First-principles data

crystal & system & functional & remark & binding energy (positive if bound) relative to interstitial H 4.9 Å into the 4H-SiC (Fermi level at the VBM of 4H-SiC) [eV] & binding energy (positive if bound) relative to interstitial H 4.9 Å into the 4H-SiC (Fermi level at mid-gap of 4H-SiC) [eV] & binding energy (positive if bound) relative to interstitial H 4.9 Å into the 4H-SiC (Fermi level at the CBM of 4H-SiC) [eV] \\
\hline
Ge on Si's site with added H near the interface of nitrided SiO2 on the polar faces of 4H-SiC & 3.2 Å into the 4H-SiC from interface 1, the Si face, (0001), of 4H-SiC against nitrided SiO2 & r2SCAN & one site in one model; not checked against measurements & 0.51 & 0.51 & -0.03 \\